| Formula | Space group | Case | Method | Remark | Calculated bandgap [eV] |
|---|---|---|---|---|---|
| VBe15S16 | R3m | - | HSE06 | - | 1.88 |
| BaB2S4 | Cc | - | HSE06 | - | 3.59 |
| Mo3Bi10O24 | C2 | - | HSE06 with spin-orbit coupling | - | 3.62 |
| Bi3AcS6 | P21/m | - | HSE06 | - | 2.02 |
| AlGeO3 | P-31m | - | DD-r2SCANH with spin-orbit coupling | - | 6.65 |
| DySiO | R-3m | - | DD-r2SCANH | 4f levels left out | 1.31 |
| Zn2MgS3 | Cmc21 | - | DD-RSH-CAM with spin-orbit coupling | - | 4.58 |
| SnCd11Mg4Te16 | I-42m | start: r²SCAN | GW (G0W0 from r2SCAN) | - | 1.57 |